Formula	Space group	System	Functional	Calculated Eg (direct) [eV]
Ca₂PI	R3̄m, no. 166	-2.4% biaxial strain in the (11-20) plane, other dimensions held	HSE06@PBE	2.586